At the PBE level, a neutral Ta-site vacancy (site 2 of 2) in Hf2Ta3C5 (Immm) (calculated in a cell of 30 atoms) shows a mean density of states in a window of roughly ±0.4 eV centred on EF of 0.209 states/eV per atom.
According to PBE+D3(BJ), a P dopant on a S site (site 1 of 4) in ordered W0.75Mo0.25S2 (Pmm2) (1 in every 16 substituted) has an a-axis length of 3.163 Å, a b lattice parameter of 11.94 Å, a unit-cell edge length c of 5.481 Å, an average distance from the dopant site to its 3 nearest neighbors of 2.413 Å and a volume change per atom of -0.954 %.
At the rev-vdW-DF2 level, the (100) surface of ZrPtSi2 (Pmn21) (8.1 Å film) shows a vacuum work function of 4.39 eV.
At the PBEsol level, a Zn dopant on a Sc site (site 5 of 5) in InSc5N5Sb (P3m1) (1 in every 15 substituted) shows a mean density of states in a window of roughly ±0.4 eV centred on EF of 0.167 states/eV per atom.
According to TPSS, YLuB4C4 (P4/m) has a theoretical band gap of 0.00 eV.
According to PW91, a (11-20) film of TaB2 (about 9 Å thick, with Mn for the outermost Ta) has a magnetization M of 0.27 Bohr magnetons per atom.
According to PW91, a two-dimensional (2D) nanosheet of ordered InSe0.5S0.5 has a theoretical band gap of 1.53 eV.
According to revPBE, a slab model of the (001) surface of SrS (strontium sulfide) (with a thickness of about 12 Å) has a theoretical band gap of 2.69 eV.